bare TiN(100), reaction MoF6 → MoF5* + F*, 1.16 nm² cell / r2SCAN+rVV10 (remark: not checked against measurements; the path was followed in a higher electronic state) / final-state energy with products adsorbed, relative to reactants at infinite separation: -7.09 eV
otherwise hydrogen-covered, 2×1-reconstructed (001) surface of silicon, reaction Ga(C2H5)2* → GaH(C2H5)* + C2H4(g) (β-hydride elimination; the group's β H atom goes to the Ga atom that bore the alkyl) at the two atoms of one dimer (Si-Ga(C2H5)2 and Si-H), computational cell spanning 2.36 nm^2 / HSE06-D3(BJ)//r2SCAN+rVV10 with a CCSD(T) cluster correction (remark: not checked against measurements) / energy of reaction including desorption of the gaseous product: 1.39 eV
surface reaction MoOCl4(ads) + SiH3(ads) → MoOCl3(ads) + SiH3Cl(ads) on Mo(110) / r2SCAN+rVV10//rev-vdW-DF2 (remark: this method puts whole depositions too far uphill) / surface reaction energy ΔE, each adsorbate in its own cell: -0.08 eV
amorphous SiO2 with 4.1 OH per nm², reaction SiMe2(nBu)(NMe2) → SiC8H21N(H)* (in which the surface's O-H bond parts, with what it took from the surface in brackets; SiMe2(nBu)(NMe2) = butyl(dimethylamino)dimethylsilane), 1.45 nm² cell / rev-vdW-DF2//r2SCAN+rVV10 (remark: not checked against measurements; one patch of a glass that a learned potential made; the slab has a lower form) / final-state energy with products adsorbed, relative to reactants at infinite separation: -1.49 eV
amorphous phosphosilicate with a 1:8 phosphorus-to-silicon atom ratio (represented by Si32P4O74), reaction Si-O + HBr → Si-Br + H-O of one molecule with one Si-O bond, attack at the Si of one SiO4 unit, 1.61 Å bond taken as typical, leaving O shared by 2 Si with a bridging angle of 162° / r2SCAN on r2SCAN+rVV10 geometries (remark: the same calculation in r2SCAN+rVV10 missed its lab check on reaction energies; the glass is a bond-switching model; the attacked bond doesn't fully break) / E(product) − E(empty glass) − E(free molecule): 1.64 eV
reaction SiBr* → Br* + Si* on Si/Ti-terminated C54-TiSi2(131) (axes a < b < c) / r2SCAN+rVV10//rev-vdW-DF2 (remark: not checked against measurements) / surface reaction energy ΔE, each adsorbate in its own cell: -1.57 eV
hydroxylated monoclinic ZrO2(-111), with 4.5 bridging OH per nm², reaction O-H* + Ru(EtCp)2 → O-Ru(EtCp)* + EtCpH (Ru(EtCp)2 = bis(ethylcyclopentadienyl)ruthenium) at a full inhibitor layer of aniline (bound by aniline + OH* → C6H6N* + H2O; 2.3 per nm²), less one molecule per cell,, 1.33 nm² cell / ωB97M-V//r2SCAN+rVV10 (remark: not checked against measurements) / final-state energy with products adsorbed, relative to reactants at infinite separation: 0.98 eV
formation of Al(N(CH3)2)3* and F* from Al(N(CH3)2)3F* on the Al3Ta(110) slab terminated by Al atoms / rev-vdW-DF2 (remark: this method puts whole depositions too far uphill) / surface reaction energy ΔE, each adsorbate in its own cell: -0.11 eV
the reaction SiH4* + F* → SiH3* + HF* on Si-terminated MnP-type RhSi(011) (axes b < a < c) / RPBE//rev-vdW-DF2 (remark: not checked against measurements) / surface reaction energy ΔE, each adsorbate in its own cell: 0.56 eV
the reaction Mo(NH2)F3* + H* → Mo(NH2)F2* + HF* on Mo/N-terminated β-Mo2N(001) / optB88-vdW//rev-vdW-DF2 (remark: this method puts whole depositions too far uphill) / surface reaction energy ΔE, each adsorbate in its own cell: 1.86 eV
SiF2CH3* → CH3* + SiF2* on W(110) / optB88-vdW//rev-vdW-DF2 (remark: not checked against measurements) / surface reaction energy ΔE, each adsorbate in its own cell: -0.07 eV
reaction Ru(Me-amd)(CO)2* → Ru(Me-amd)(CO)* + CO* on Ru(0001), Me-amd: N,N'-dimethylacetamidinate / r2SCAN+rVV10//rev-vdW-DF2 (remark: this method puts whole depositions too far uphill) / surface reaction energy ΔE, each adsorbate in its own cell: 0.01 eV
cleavage of hydrogen from surface-bound CH2NH, with CH2N and H both staying adsorbed, on Mo5Si3(110) terminated by silicon / RPBE//rev-vdW-DF2 (remark: not checked against measurements) / surface reaction energy ΔE, each adsorbate in its own cell: -0.03 eV
amorphous carbon-doped silicon oxide (SiCOH) with a methyl/Si molar ratio of unity (represented by Si22C22O33H66), reaction Si-CH3 + H2O → Si-OH + CH4 of one molecule with one Si-CH3 bond, single typical site: bond length 1.84 Å, Si under attack with 3 O and 1 C neighbors, departing C with 3 H and 1 Si neighbors and angles to the bond of 111°, 111° and 111° / PBE0-D3(BJ) on r2SCAN+rVV10 geometries (remark: the same calculation in r2SCAN+rVV10 missed its lab check on reaction energies; the glass is a bond-switching model) / reaction energy (relative to the gas-phase molecule and pristine glass, by-product in the gas phase, negative if exothermic): -1.10 eV
dissociation of SiI3OC(CH3)(CHC(CH3)(O))* into SiI2OC(CH3)(CHC(CH3)(O))* and I* on Si-terminated PtSi(011) (lattice parameters b < a < c) / rev-vdW-DF2 (remark: not checked against measurements; a lower, chelated state may have been missed) / surface reaction energy ΔE, each adsorbate in its own cell: -1.53 eV
the reaction SiHCH3* → CH3* + SiH* on Cu(111) / optB88-vdW//rev-vdW-DF2 (remark: not checked against measurements) / surface reaction energy ΔE, each adsorbate in its own cell: 0.88 eV